Computed values

[r2SCAN] monoclinic InNa3O3 (space group P21/c): bulk modulus = 53 GPa
[r2SCAN] orthorhombic CdNa2Cl4 (space group Pbam): bulk modulus = 29 GPa
[r2SCAN+rVV10] 2H-lanthanum dibromide (space group P63/mmc): bulk modulus = 21 GPa
[r2SCAN] BaGa2SiS6 (space group P1): bulk modulus = 37 GPa
[r2SCAN] rhombohedral BiNaTe2 (space group R-3m): bulk modulus = 30 GPa
[r2SCAN+rVV10] Ag2Ga2Te3S (space group C2): bulk modulus = 50 GPa
[r2SCAN+rVV10] tetragonal Pd2Li2H (space group P4/mmm): bulk modulus = 84 GPa
[r2SCAN] orthorhombic AlCu2La2 (space group Immm): bulk modulus = 56 GPa
[r2SCAN] tetragonal TiGeSb (space group P4/nmm): bulk modulus = 107 GPa
[r2SCAN] hexagonal GaTi6Ge (space group P-6m2): bulk modulus = 131 GPa
[r2SCAN] orthorhombic Pd5Gd (space group Cmmm): bulk modulus = 147 GPa
[r2SCAN] orthorhombic NiTi2B2 (space group Cmmm): bulk modulus = 213 GPa